DFT results

Within TM, Ba$_{2}$SrIrSe$_{6}$ (space group Fm$\bar{3}$m) is found to have a computed band gap E$_{g}$ of 0.0 eV.

Within HSE06, Ti$_{3}$V$_{2}$N$_{4}$ (space group C2/m) (at p = 16 GPa) is found to have a computed band gap E$_{g}$ of 0.0 eV.